Formula	Space group	System	Functional	Remark	Result
ScSbTe<sub>3</sub>	-	2D sheet, two monolayers stacked with a 180° twist, tellurium above antimony	HSE06	doubtful: the step to a band edge, which was taken from another method's bands, may not hold here	theoretical smallest direct gap 0.285 eV
La<sub>2</sub>MnCoSiGe	Pm, no. 6	superlattice with a 2 + 2 repeat	PBEsol	-	net moment 0.16 μB/atom
Ge2Sb2S5	-	sheet, two layers, parallel, S over Sb	LDA	-	electron affinity 5.16 eV
ordered GaSe<sub>0.5</sub>S<sub>0.5</sub>	-	2D sheet	HSE06@PBE	doubtful	electron affinity 3.30 eV
VTaC<sub>2</sub>	R-3m, no. 166	-	PBE	-	energy of formation -0.55 eV/atom
FeRuCo3Ni3	P-4m2	1 + 1 superlattice	r2SCAN+rVV10	doubtful: it includes the strain energy of another functional's geometry	energy of formation 0.01 eV/atom
tungsten diselenide (WSe<sub>2</sub>)	-	2D sheet, two monolayers in the same orientation, selenium above tungsten	PBE	doubtful	electron affinity 3.59 eV
CsKSn2P2	P3m1	2 + 2 superlattice	r2SCAN	-	mean electron mass 0.16 m_e
ordered TaAs<sub>0.5</sub>P<sub>0.5</sub>	Cm, no. 8	-	PBE	-	volume 16.8 Å³/atom
VCrS<sub>4</sub>	P222<sub>1</sub>, no. 17	superlattice with a 2 + 2 repeat	MACE-MPA-0 (machine-learned potential)	-	volume 24.0 Å³/atom
Sn<sub>4</sub>S<sub>2</sub>SeTe	Pm, no. 6	-	PET-OMAD-S (machine-learned potential)	-	energy of formation -0.40 eV/atom
Ga2PSb	R3m	-	PET-OMat-S (machine-learned potential)	-	energy of formation -0.20 eV/atom
ScInN2	R-3m	-	LDA	doubtful: it includes the strain energy of another functional's geometry	energy of formation -1.16 eV/atom
BaSrZr<sub>2</sub>O<sub>6</sub>	P4/mmm, no. 123	superlattice with a 1 + 1 repeat	MACE-MPA-0 (machine-learned potential)	-	volume 15.1 Å³/atom
Pb<sub>2</sub>HfZrO<sub>6</sub>	P4mm, no. 99	superlattice with a 1 + 1 repeat	PBEsol	-	volume 14.2 Å³/atom
Co<sub>4</sub>NiPtCu<sub>2</sub>	P2/m, no. 10	superlattice with a 1 + 1 repeat	SevenNet-l3i5 (machine-learned potential)	-	shear modulus (Hill average) 71.65 GPa; Young's modulus (Hill average) 192.5 GPa; Poisson's ratio (Hill average) 0.344; longitudinal speed of sound in a polycrystal 5.281 km/s; transverse speed of sound in a polycrystal 2.578 km/s; elastic Debye temperature 377.9 K